Computed values

ordered Cd0.5Hg0.5Te [P3m1, no. 156]; PBEsol+D3 (remark: without LO-TO splitting); top optical phonon: 160 cm-1
α-Sn [Fd-3m], -1.5% uniaxial strain along [111]; r2SCAN meta-GGA; computed band gap: 0.00 eV; vs expt.: unstrained Sn (α, Fd-3m): band gap 0.0 eV (300 K)
SnGeSiN4 [Pm, no. 6], ε_biax = -2.4% in the (100) plane; DFT (PBE); computed band gap: 1.82 eV
HfZrO4 [Pc], -0.8% biaxial strain in the (001) plane; PET-OMAD-S (machine-learned potential); energy relative to the unstrained cell: 1.794 meV/atom; mean in-plane stress, positive in tension: -3.176 GPa